compound  space group  method  density ρ [g/cm^3]
Eu2AuGe3  Fmmm  r2SCAN meta-GGA  8.45